DFT results

Ba2SiS4 in P21/m was studied in r²SCAN, where its static dielectric constant κ equals 12.1.
TaNb3AsBi3 in Pmm2 was studied in MACE-MPA-0 (machine-learned potential) (remark: without LO-TO splitting), where its highest optical phonon frequency at Γ equals 199 cm⁻¹.
NiCoTe2O2 in P4mm (under biaxial strain of -2.4% in the (001) plane) was studied in GGA-PBEsol, where its frequency of the lowest Γ-point optical mode (negative values denote imaginary frequencies) equals 45.09 cm⁻¹.
Within HSE, ordered Hg0.5Cd0.5Se in Cm is found to have a computed E_g^dir of 0.611 eV.
ordered HgS0.2Se0.4Te0.4 in R3m was studied in GGA-PBEsol, where its frequency of the lowest Γ-point optical mode (negative values denote imaginary frequencies) equals 14.79 cm⁻¹.
Within MACE-MPA-0 (machine-learned potential), WCu3 in P63/mmc is found to have a volume per atom of 12.9 A^3/atom.
Within HSE, CuIr2Sc3 in P4/mmm is found to have a formation energy from the elements of -0.94 eV/atom.
Cr3Si-type PtTi3 (at 1.5 GPa) was studied in GGA-PBEsol, where its density of states within about 0.2 eV of the Fermi energy equals 1.206 states/eV per atom.